Simulation summary

Calculations on a gallium–nitrogen defect pair (Ga_Al–N_O) in alpha-Al₂O₃ (charge state 0, total spin 1/2, approximate point group C1) with HSE06 hybrid DFT yield a total aluminum spin population of 0.03 electrons, a total gallium spin population of 0.00 electrons, a total nitrogen spin population of 0.81 electrons and a total oxygen spin population of 0.15 electrons.
Calculations on the etch step (*Ge)SiBr3 + HF(g) + H2O(g) → *GeH + H2O(g) + SiBr3F(g) (HF breaking the last Si-Ge back bond, with H2O as the proton's relay) on (111)-oriented germanium in which every top surface atom carries one H atom (supercell cross-section 1.25 nm²) with r2SCAN+rVV10 (remark: the saddle covers only a later part of the step) yield a ΔE_ZPE, adsorbed reactant to TS of -0.01 eV and a ΔE_ZPE of the transition state vs. separated reactants of 0.14 eV.